{"compound": "Co2Pt2SiSn3", "space_group": "Pm", "method": "PET-OMat-S (machine-learned potential)", "polycrystalline shear modulus in the Voigt-Reuss-Hill approximation [GPa]": 45.49, "Hill-averaged Young's modulus [GPa]": 121.9, "Poisson's ratio (Voigt–Reuss–Hill average)": 0.340, "longitudinal wave speed c_L in a polycrystal [km s⁻¹]": 4.234, "speed of sound (shear waves, polycrystal) [km s⁻¹]": 2.086, "Debye temperature (elastic) [K]": 267.5}
{"compound": "LaNaO4Ti", "space_group": "I4mm", "method": "SevenNet-l3i5 (machine-learned potential)", "polycrystalline shear modulus in the Voigt-Reuss-Hill approximation [GPa]": 55.88, "Hill-averaged Young's modulus [GPa]": 147.3, "elastic stiffness constant C11 [GPa]": 230.5, "elastic stiffness constant C12 [GPa]": 63.88, "elastic stiffness constant C13 [GPa]": 112.3, "elastic stiffness constant C33 [GPa]": 178.8}
{"compound": "CdHgSTe", "space_group": "P-4m2", "method": "r2SCAN", "polycrystalline shear modulus in the Voigt-Reuss-Hill approximation [GPa]": 11.94, "Hill-averaged Young's modulus [GPa]": 33.09, "elastic stiffness constant C11 [GPa]": 74.95, "elastic stiffness constant C12 [GPa]": 28.82, "elastic stiffness constant C13 [GPa]": 42.19}
{"compound": "GaN6Sc5", "space_group": "P2/m", "method": "PET-MAD-S 1.6 (machine-learned potential)", "polycrystalline shear modulus in the Voigt-Reuss-Hill approximation [GPa]": 145.8, "Hill-averaged Young's modulus [GPa]": 353.3}